First-principles data

r2SCAN+rVV10 run on InMe3 adsorbed on Si(111), with one OH on each top Si atom, coverage 0.87 per nm², intact (remark: an idealized termination; at best metastable, as a reacted form is lower in r2SCAN+rVV10) finished: min. d(In–O), adsorbate In to surface O = 2.43 Å, largest change in d(In–C) from the free to the adsorbed molecule = 0.015 Å